Simulation summary

| Formula | Space group | System | Functional | Result |
|---|---|---|---|---|
| AlBN2 | R3m, no. 160 | (0001) in-plane biaxial strain of -1.6% | PBEsol | second-order elastic constant C33 714.0 GPa; second-order elastic constant C44 115.2 GPa; energy relative to the unstrained structure 7.955 meV/atom; average in-plane stress (tensile positive) -9.889 GPa; Hill-averaged Poisson ratio 0.270; longitudinal sound velocity vl (polycrystalline) 11.86 km/s |
| hafnon (hafnium silicate) | - | under 6 GPa pressure | PBEsol | second-order elastic constant C33 519.6 GPa; second-order elastic constant C44 114.6 GPa; Hill-averaged Poisson ratio 0.309; longitudinal sound velocity vl (polycrystalline) 7.583 km/s; aggregate shear-wave velocity VS 3.986 km/s; θD from the mean sound velocity 606.0 K |
| TaNb2CN2 | P-6m2, no. 187 | - | PBEsol | second-order elastic constant C33 823.0 GPa; second-order elastic constant C44 179.2 GPa; orientationally averaged unscreened plasma frequency 3.995 eV; ab-plane unscreened plasma frequency 4.708 eV; ρ0λ averaged over transport directions 13.48 10⁻¹⁶ Ω m²; (ρλ)_ab 10.08 10⁻¹⁶ Ω m² |
| ordered Sc0.5In0.5N | P4/mmm, no. 123 | - | LDA | second-order elastic constant C33 335.5 GPa; second-order elastic constant C44 133.1 GPa; Hill-averaged Poisson ratio 0.247; longitudinal sound velocity vl (polycrystalline) 7.518 km/s; aggregate shear-wave velocity VS 4.359 km/s; θD from the mean sound velocity 634.6 K |